Simulation summary

ZnGeO3 in R32, #155 / r2SCAN meta-GGA / elastic tensor component C33 363.1 GPa / elastic tensor component C44 74.79 GPa / isotropic Poisson ratio (VRH) 0.334 / aggregate compressional wave velocity V_P 7.076 km s⁻¹ / transverse sound velocity v_t of the polycrystalline aggregate 3.536 km s⁻¹ / Debye temperature from elastic wave velocities 552.5 K